| Compound | Symmetry | System | Functional | Remark | Result |
|---|---|---|---|---|---|
| Cu | Fm-3m, #225 | self-supporting film (orientation (100), thickness 1.07 nm), 6 atomic layers, with 7.8 H atoms/nm² adsorbed in an ordered layer on the top face, 300 K, current along [011] | RPBE on rescaled r2SCAN geometries | not checked against measurements | width-normalized ballistic conductance at ΔE$_F$ = -0.2 eV 8.86 G₀/nm; width-normalized ballistic conductance at ΔE$_F$ = -0.1 eV 9.23 G₀/nm; width-normalized ballistic conductance at ΔE$_F$ = +0.1 eV 10.6 G₀/nm; width-normalized ballistic conductance at ΔE$_F$ = +0.2 eV 11.3 G₀/nm |
| Pt | Fm-3m, #225 | self-supporting film (orientation (111), thickness 2.26 nm), 10 atomic layers, 300 K, current along [10-1] | PBEsol + non-self-consistent spin-orbit coupling | not checked against measurements | G$_{ball}$/W 45.0 G₀/nm; area-specific ballistic conductance G$_{bal}$/A 1.54 ×10¹⁵ S/m²; ballistic G/A as a fraction of the bulk value 0.874; conductivity ratio σ/σ$_{bulk}$ assuming equal, constant relaxation times 0.728 |